Calculated properties

We ran HISS on silicon substituted for carbon near the interface of SiO$_{2}$ with the (11$\bar{2}$0) face of 4H-SiC (2.0 Å into the 4H-SiC from interface 2, at a site bonded to 4 Si) (remark: one site in one model; one charge is only metastable; the same calculation in HSE06 missed its lab check) and found that its 0/-1 trap level above the valence band edge of 4H-SiC is 3.74 eV.